Computed values

| Crystal | Symmetry | Case | Functional | Result |
|---|---|---|---|---|
| monoclinic WMo2S6 | Cm, No. 8 | - | HSE06@PBE | calculated energy gap 1.3 eV |
| orthorhombic TaNbW2Mo2(010) | Amm2, No. 38 | thickness t = 4.5 Å | GGA-PBEsol | surface energy σ 3.0 J m⁻² |